Computed values

crystal & symmetry & method & net magnetic moment [μB per atom] \\
\hline
Na2Fe2OTe2 & I4/mmm & r2SCAN meta-GGA & 1.1 \\